First-principles data

Antimony on the gallium site (Sb(Ga)) in gallium phosphide (spin magnetic moments of 0 and 1 μB in charge states +2 and +1, respectively) was studied in DD-r2SCAN (remark: such barriers missed their lab check, and real ones can be far lower), where its Marcus capture barrier (electron capture at charge +2) equals 0.98 eV, its classical capture barrier from the configuration-coordinate curves (hole capture at charge +1) equals 0.57 eV and its Marcus capture barrier (hole capture at charge +1) equals 0.52 eV. interstitial O near the interface of Si2N2O on Si(001) (4.4 Å into the amorphous Si2N2O from interface 1, bonded to 2 Si at charge 0, bonded to 3 Si at charge -2) was studied in hybrid DFT (HSE06) (remark: one site in one model), where its net spin moment (charge state 0) equals 0.00 μB, its length of the O atom's shortest bond, to Si (charge state 0) equals 1.575 Å and its intrinsic atomic orbital (IAO) charge of the O atom (charge state 0) equals -0.87 e. An H that isn't a hydroxyl's at an O vacancy holding one H (charge 0; with one electron trapped on metals) in low-density amorphous InGaZnO4 (4.75 g/cm³) was studied in DFT (r2SCAN) (remark: not checked against measurements; a learned potential made the glass; such forms are almost never the stable ones; some sites may ionize in a larger cell; some sites have a separate and much higher structure than the next lower charge's), where its isotropic ¹H hyperfine coupling (mean over 25 sites) equals 39 MHz, its isotropic ¹H hyperfine coupling (lowest of 25 sites) equals 3.0 MHz, its isotropic ¹H hyperfine coupling (highest of 25 sites) equals 189 MHz, its scatter (1σ) of the isotropic ¹H hyperfine coupling (over 25 sites) equals 50 MHz and its isotropic ¹H hyperfine coupling (mean over the 5 sites where it's bonded to 2 In) equals 68 MHz. Within DFT (r2SCAN), an O atom (bonded to 4 In and 1 Zn; to 3 In and 1 Zn without the defect; 2.90 Å from the defect) at an O vacancy with one H 3.8 Å away (charge -1; as H on metal; the missing O was bonded to 3 In and 1 Zn; the metals nearest to the vacant site are Zn at 1.8 Å, In at 1.8 Å, In at 2.2 Å, Zn at 2.9 Å and In at 3.2 Å) in In-Zn-O in the amorphous phase (In:Zn at. ratio 2:1) (remark: not checked against measurements; a learned potential made the glass; it may ionize in a larger cell; metals trap two of the electrons, and in HSE06 such forms are almost never as stable as charge +1; without the cell's charged background, about 0.2 eV higher per unit of positive charge; with the core hole its sign may differ) is found to have an initial-state O 1s binding-energy shift (relative to its element's mean in the defect-free film) of 0.19 eV and an initial-state O 1s binding-energy shift (relative to the same atom without the defect) of 0.06 eV. The band of the rock of NH2 bonded to Si (mixed with the motion of the slab's own bonds; 7 modes per cell) at the reacting site before the step N-H* + MoCl5 → N-MoCl4* + HCl on NH2/NH-terminated β-Si3N4(0001) (6.0 NH2 nm⁻², 6.0 NH nm⁻²) (1.5 nm² surface cell) was studied in DFT-PBEsol (remark: not checked against measurements; rough, from few k-points), where its infrared intensity (per cell, summed over both in-plane directions) equals 980 km/mol. The etch step *Ga + *NH2 + HCl(g) → *Ga-Cl + NH3(g) (HCl turning NH2 into NH3) on GaN(0001), with NH2 on three in four of the top Ga atoms and NH3 on the rest (1.05 nm² cell) was studied in rev-vdW-DF2//r2SCAN+rVV10 (remark: not checked against measurements; the polar slab has an unscreened field), where its reaction energy (from the separated reactants to the separated products, at the best site found) equals -1.29 eV and its reaction energy (from the separated reactants to the adsorbed products, before desorption) equals -0.72 eV. aqueous [WO2(C3H2O4)2]²⁻ (distorted octahedral, singlet, ligand bound by 4 carboxyl O; ligand, in any protonation state: malonate) was studied in B3LYP-D4/C-PCM with no outer waters, where its zero-point energy equals 302.4 kJ/mol and its coordination number of W equals 6. Within DFT (r2SCAN), an Au atom inserted into amorphous SiO2 (charge q = +1, average of all cells) (remark: a learned potential made the glass) is found to have a Bader charge of Au (at the start of migration) of 0.58 e, a net spin moment (at the start of migration) of 0.0 μB, a distance from Au to its nearest atom (at the start of migration) of 2.10 Å and a strain energy of the glass (at the start of migration) of 0.65 eV.